RPBE at r²SCAN's lattice predicts that N on O's site next to interstitial H in MgO in Fm-3m (charge +1, Cs but nearly C3v symmetry, local vibrational mode: the highest of 3, mainly a stretch of N-H) has a harmonic wavenumber of 3259 cm-1. r²SCAN+rVV10 gives HfO<sub>2</sub> (polar orthorhombic, No. 29) doped with Y on 6.25% of cation sites and H on 3.12% of anion sites (zero pressure, one Hf<sub>30</sub>Y<sub>2</sub>O<sub>62</sub>H<sub>2</sub> SQS) a mean Bader charge of Y of 2.23 e, a mean Bader charge of Hf of 2.72 e, a mean Bader charge of O of -1.37 e and a mean Bader charge of H of -0.66 e. r²SCAN-D4//ωB97X-D3(BJ) predicts that the gas-phase dissociative electron attachment e⁻ + WCl5(NHtBu) → WCl4(NHtBu)⁻ + Cl (remark: not checked against measurements) has a thermochemical threshold energy at 0 K of -0.42 eV. ωB97M-V/SMD//B3LYP-D4 predicts that GeH(OH)<sub>2</sub>-GeH<sub>3</sub> (Ge cluster model), second transition state of Ge-Ge bond cleavage by NH<sub>2</sub>O⁻ in aqueous solution (3 further explicit waters, etchant at 1 mol/L, associative path; at this point: Ge-Ge breaks) has a Ge-Ge Wiberg bond order (bond to the leaving group) of 0.24, an intrinsic atomic orbital charge on the central Ge of 1.39 e and an intrinsic atomic orbital charge on the leaving Ge of -0.35 e. HSE06 ΔSCF on r²SCAN+rVV10 geometries gives a Cl atom (in Cl3Zr; bonded to Zr) of the adsorbed product of the step O-H* + ZrCl4 → O-ZrCl3* + HCl on hydroxylated hexagonal La<sub>2</sub>O<sub>3</sub>(0001) (10.0 OH/nm²) (surface concentration Γ = 0.83 nm⁻²) (remark: its lab check passed, but had no case like this; one of several forms of this termination; the surface is metastable, as it has a lower form; the product may have lower forms; a little less sure, as it converged slowly) a core-level Cl 2p3/2 binding energy (from the vacuum level of the adsorbate-free surface, calibrated to one measured line) of 201.93 eV. HSE06 ΔSCF on r²SCAN+rVV10 geometries gives a C atom (bonded to 2 H, O and C) of intact adsorbed EtOH on non-crystalline Si<sub>3</sub>N<sub>4</sub> with 4.3 F and 4.3 NH terminations per nm² (surface concentration Γ = 0.86 nm⁻²) (remark: its lab check passed, but had no case like this; one small patch, and a learned potential made the glass; the surface is metastable, as it has a lower form) a core-level C 1s binding energy (from the vacuum level of the adsorbate-free surface, calibrated to one measured line) of 292.28 eV. DFT (r2SCAN) predicts that polar orthorhombic (Pca21) HfO2 with Y on 6.25% of the cation sites and Mo on 3.12% of the cation sites (stress-free, one quasi-random Hf29Y2MoO64 cell, uniform polarization reversal with oxygen crossing the cation planes, through Pbcm) (remark: not checked against measurements) has a switching barrier of 172.8 meV per formula unit, an energy of the reversed state relative to the start, with the dopants left in place of 2.1 meV per formula unit and a spontaneous polarization (half the charge switched along c) of 69.5 μC/cm². r²SCAN+rVV10 predicts that the short-circuited TiN(111)/Pca2_1-Hf<sub>0.5</sub>Zr<sub>0.5</sub>O<sub>2</sub>(001)/TiN(111) heterostructure with each electrode terminated by its Ti plane (8 cation planes thick, ordered alloy, rock-salt TiN strained to fit the film, abrupt single-domain model, polarization counted from cubic fluorite, with 1/2 O removed and 1/2 N added for each outermost cation at its top interface, polarized toward the top interface, at the interface that the polarization points toward) (remark: not checked against measurements; the film became distorted at an interface; the film reconstructed here) has an areal density of contacts from the film's Zr to the electrode's Ti of 13.9 per nm², a shortest length of contacts from the film's Zr to the electrode's Ti of 2.94 Å, a mean length of contacts from the film's Zr to the electrode's Ti of 3.37 Å, an areal density of contacts from the film's Hf to the electrode's Ti of 11.4 per nm², a shortest length of contacts from the film's Hf to the electrode's Ti of 2.95 Å and a mean length of contacts from the film's Hf to the electrode's Ti of 3.17 Å. r²SCAN+rVV10 predicts that 4-atom tin cluster on the (111) surface of platinum (lowest-energy structure lying parallel to the surface) (remark: the program warned about an electronic state) has a shortest Sn-Sn distance within the cluster of 3.37 Å, a shortest distance to a surface Pt atom of 2.58 Å, a net Bader charge on the cluster of 2.87 e, a net Hirshfeld spin moment on the cluster of 0.0 μB and an adhesion energy against the free cluster frozen in this shape (positive if bound) of 16.49 eV. B2GP-PLYP-D3(BJ)//ωB97X-D3(BJ) predicts that the gas-phase dissociative electron attachment e⁻ + La(NH2)(NMe2)2 → La(NH2)(NMe2)⁻ + NMe2 (remark: not checked against measurements) has a thermochemical threshold energy at 0 K of 2.90 eV. ωB97X-D3(BJ) predicts that gaseous Ni(Me-amd)(SiH3) (Me-amd: N,N'-dimethylacetamidinate) has a dipole moment of 3.89 D. HSE06 on r²SCAN geometries predicts that cubic BN (F-43m) doped with O on 3.12% of the N sites (2.7×10²¹ cm⁻³) (periodic charge-neutral doping, pristine r2SCAN lattice constants, SOC not included) (remark: not checked against measurements) has a dopant scattering potential for electrons (rms matrix element times cell volume, between states 1.74 Å⁻¹ apart and 0.00 eV from the band edge) of 110 eV Å³. DFT (r2SCAN) gives a Zn atom (bonded to 3 O and 1 H; to 4 O without the defect; 1.67 Å from the defect) at an O vacancy holding one H (charge +1; as H on metal; the missing O was bonded to 1 Ga and 2 Zn; nearest metals Zn at 1.7 Å, Zn at 2.0 Å, Ga at 2.9 Å, Ga at 3.0 Å and Ga at 3.4 Å) in a-GaZnO (Ga:Zn = 1:1) (remark: not checked against measurements; a learned potential made the glass; without the cell's charged background, about 0.2 eV higher per unit of positive charge; with the core hole its sign may differ) an initial-state Zn 1s binding-energy shift (relative to its element's mean in the defect-free film) of 0.86 eV and an initial-state Zn 1s binding-energy shift (relative to the same atom without the defect) of 0.80 eV. ωB97M-V//r²SCAN+rVV10 gives Sn(NMe2)4 adsorbed on a free monolayer of WS2 (undissociated, 0.72 molecules/nm²) (remark: not checked against measurements) an adsorption energy (negative if bound) of -0.92 eV. harmonic transition-state theory on RPBE//rev-vdW-DF2 predicts that the reaction Ni(tmeda)Cl2* → Ni(tmeda)Cl* + Cl* on Ni/Si-terminated NiSi(111) precovered with 5.2 CH3 per nm² (1.54 nm² cell, tmeda: tetramethylethylenediamine) (remark: DFT didn't follow the whole path; may be too fast, as any rise to the separated fragments isn't counted; may be bound too weakly, as this method favours another spin; the reactant is unbound in this method, so this means little) has a log10 of the forward rate constant in s⁻¹ (200 °C) of -3.5, a log10 of the forward rate constant in s⁻¹ (300 °C) of -0.6 and a log10 of the forward rate constant in s⁻¹ (400 °C) of 1.4. DD-PBE0 on HSE06 geometries predicts that Os on Al's site in alpha-Al2O3 in R-3c (charge +2, spin 3/2, about C3 symmetry, nucleus: Al with 6 O at 1.82 to 2.03 Å, 3.6 Å from the atom with the most spin, mean of 3 alike) (remark: the isotropic part lacks core polarization) has an isotropic ²⁷Al hyperfine coupling a of 1.98 MHz and an axial ²⁷Al hyperfine coupling b (A∥ = a + 2b) of 0.68 MHz.